supported Au_6 cluster on bare InP(110), most stable flat-lying geometry / r2SCAN+rVV10 (remark: the flat form isn't level) / shortest Au-Au bond length in the cluster: 2.59 Å / closest contact with a surface P atom: 2.26 Å / overall charge state of the cluster from Bader charge analysis: -1.20 e / total Hirshfeld spin moment of the cluster: 0.0 μ_B / adhesion energy relative to the free cluster frozen in its supported geometry (positive = bound): 9.23 eV
supported Au_6 cluster on bare RuAl(110), most stable flat-lying geometry / PBEsol / shortest Au-Au bond length in the cluster: 2.73 Å / closest contact with a surface Al atom: 2.51 Å / overall charge state of the cluster from Bader charge analysis: -3.15 e / total Hirshfeld spin moment of the cluster: 0.0 μ_B / adhesion energy relative to the free cluster frozen in its supported geometry (positive = bound): 13.11 eV
Au_3 adsorbed on the (2×1) O/Mo(110) surface with 0.50 ML O in triply coordinated sites, most stable three-dimensional or standing geometry / r2SCAN+rVV10 / shortest Au-Au bond length in the cluster: 2.62 Å / closest contact with a surface Mo atom: 2.70 Å / overall charge state of the cluster from Bader charge analysis: -0.71 e / total Hirshfeld spin moment of the cluster: 0.0 μ_B / adhesion energy relative to the free cluster frozen in its supported geometry (positive = bound): 5.82 eV
4-atom Au nanocluster on β-Si₃N₄(101̄0) whose surface holds 4.5 NH₂ and 4.5 NH per nm², most stable flat-lying geometry / r2SCAN+rVV10 (remark: may include a change of the surface itself) / shortest Au-Au bond length in the cluster: 2.54 Å / closest contact with a surface N atom: 2.20 Å / overall charge state of the cluster from Bader charge analysis: -0.36 e / total Hirshfeld spin moment of the cluster: 0.0 μ_B / adhesion energy relative to the free cluster frozen in its supported geometry (positive = bound): 4.25 eV